Computed values

## Cu2PtCo (space group P4mm)
SCAN results
computed band gap: 0.00 eV

## K2ClBr (space group R-3m), +1% biaxial strain in the (0001) plane
GW (G0W0@PBE) results
computed band gap: 7.29 eV

## SnCaO2, isolated sheet, both in-plane lattice constants changed by -1.6%
HSE06@PBE results
computed band gap: 2.64 eV

## In5YN6 (space group P2/m), at the lattice parameters of YSc5N6
LDA (VWN) results
computed band gap: 0.56 eV

## MoOS (space group F-43m)
PBE0@PBE results
computed band gap: 2.67 eV

## Zn3P2 (space group Ia-3)
HSE06@PBE results
computed band gap: 1.03 eV
experiment: Zn3P2 (tetragonal, P42/nmc): band gap = 1.5 eV (direct)

## ordered BaS0.5Te0.5 (space group R-3m), -1.5% isotropic strain within the (0001) plane
r2SCAN results
computed band gap: 1.85 eV

## PtCu5Al2 (space group R-3m), at 4 GPa
r2SCAN results
computed band gap: 0.00 eV

## BiGaAg3Ni3 (space group Pmm2), at a pressure of 2.5 GPa
TPSS results
computed band gap: 0.00 eV

## OsCaBa2O6 (space group Fm-3m), at a pressure of 12 GPa
HSEsol results
computed band gap: 0.00 eV

## TaCl4 (space group P4/mcc)
r2SCAN results
computed band gap: 0.00 eV

## ordered Ge0.4375Si0.5625 (space group Pm), +1.2% isotropic strain within the (010) plane
PBEsol results
computed band gap: 0.32 eV

## cubic antiperovskite K3OCl
PBE0 results
computed band gap: 3.08 eV

## NbTaO5 (space group Pmn21)
HSE06@PBE results
computed band gap: 3.99 eV

## ordered Ta0.75Nb0.25NO (space group Cm), -3% isotropic strain within the (100) plane
PBE results
computed band gap: 2.11 eV

## GaIn2Se3 (space group C2/m)
PBEsol+D3 results
computed band gap: 0.74 eV